Calculated properties

According to DFT-HSE06, the MgYHgTl (110) surface (space group #216) (thickness t = 12.7 Å) has a work function Φ of 3.78 eV.
According to rMS-RPBEl, a (010) film of Au6Ag5Sn (t_film ≈ 9 Å, surface ∥ parent {11-20}_hex, Pd replacing the outermost Ag) has a work function Φ of 4.73 eV.
According to DFT-PBEsol, the (11-20) surface of KTbS2 (space group R-3m) (4.0 Å film) (remark: doubtful: the run may have ended in a false, metastable or unconverged electronic or spin state) has a work function Φ of 3.68 eV.
According to DFT-PBEsol, the (11-20) surface of Ti4NiGaN2 (space group P-6m2) (4.4 Å film) has a work function Φ of 3.60 eV.